Simulation summary

Compound & Symmetry & Theory & Result \\
\hline
AgCs$_3$F$_5$ & P4/mbm & HSE & sizes of the largest moments within atomic spheres (Ag) 0.57 μB; sizes of the largest moments within atomic spheres (F) 0.11 μB \\
O$_9$Rh$_2$ScSr$_4$ & P321 & HSE & sizes of the largest moments within atomic spheres (Rh) 0.40 μB \\
Fr2LiCeI6 & Fm-3m & HSE & sizes of the largest moments within atomic spheres (Ce) 1.00 μB \\
CoI$_6$Np & C2/m & HSE & sizes of the largest moments within atomic spheres (Np) 3.13 μB; sizes of the largest moments within atomic spheres (Co) 2.64 μB \\